Simulation summary

r2SCAN predicts that monoclinic AuSc4Se3 in P2/c, no. 13 has a density of states at the Fermi level with spin-orbit coupling of 0.54 per eV per atom.